Computed values

gas-phase dissociative electron attachment e⁻ + Al(vinyl)Cl → Al(vinyl)⁻ + Cl by r2SCAN-D4//ωB97X-D3(BJ) (remark: not checked against measurements) → thermochemical threshold energy at 0 K 3.49 eV
gas-phase dissociative electron attachment e⁻ + SiH2MeCl → SiHMeCl⁻ + H by B2GP-PLYP-D3(BJ)//ωB97X-D3(BJ) (remark: not checked against measurements) → thermochemical threshold energy at 0 K 2.31 eV
gas-phase DEA reaction WHF + e⁻ → WH⁻ + F by B2GP-PLYP-D3(BJ)//ωB97X-D3(BJ) (remark: not checked against measurements; spin-contaminated) → thermochemical threshold energy at 0 K 4.85 eV
gas-phase dissociative ionization e⁻ + LaMe2(OH) → LaMe2⁺ + OH + 2 e⁻ by r2SCAN-D4//ωB97X-D3(BJ) (remark: not checked against measurements) → thermochemical threshold energy at 0 K 10.32 eV